Calculated properties

Within r2SCAN, NaNdPdO3 (C2/m) is found to have a formation energy per atom of -2.1 eV/atom.
CaAl2Se2S2 (#66) was studied in r2SCAN, where its formation energy per atom equals -1.5 eV/atom.
LiBa7W8O32 (#82) was studied in B3LYP, where its formation energy per atom equals -2.8 eV/atom.
Within r2SCAN, CaAu3Sn2 (#62) is found to have a formation energy per atom of -0.4 eV/atom.
Within r2SCAN, GdAl4 (#74) is found to have a formation energy per atom of -0.4 eV/atom.
Within r2SCAN, Sc3Ni2Ga9 (Immm) is found to have a formation energy per atom of -0.5 eV/atom.
Within r²SCAN+rVV10, Pd2Sb (Cmc21) is found to have a formation energy per atom of -0.5 eV/atom.
Within r2SCAN, La32N31S (#221) is found to have a formation energy per atom of -1.6 eV/atom.